{"compound": "CsCl-type AgGd", "method": "PBE", "magnetic moment per atom [Bohr magnetons per atom]": 3.83}
{"compound": "CaCd2", "space_group": "I4/mmm, no. 139", "method": "PBEsol", "cell length a [Å]": 3.620, "c-axis length [Å]": 11.15, "ρ [g/cm3]": 6.020, "mean distance to the closest neighbouring atom [Å]": 3.069}
{"compound": "GaAl2P3", "space_group": "Cm, no. 8", "method": "GFN1-xTB (tight binding)", "energy relative to the Imm2 ordering [meV/atom]": 1.884}
{"compound": "Hf2GeO6", "space_group": "P-3m1", "method": "PBEsol", "volume per atom [Å^3/atom]": 10.1}
{"compound": "LaYNb2O8", "space_group": "P2, no. 3", "system": "biaxial ε_∥ = -0.75%, (100) plane", "method": "PBEsol", "calculated bandgap [eV]": 3.36}
{"compound": "SbPS4", "space_group": "P3m1, no. 156", "method": "SCAN", "calculated bandgap [eV]": 0.00}
{"compound": "Ag3Cu3Al2", "space_group": "Pmm2, no. 25", "method": "LDA", "ΔH_f [eV/atom]": -0.09}
{"compound": "TiZrN2", "space_group": "P-6m2, no. 187", "method": "PET-OMAD-S (machine-learned potential)", "ΔH_f [eV/atom]": -1.85}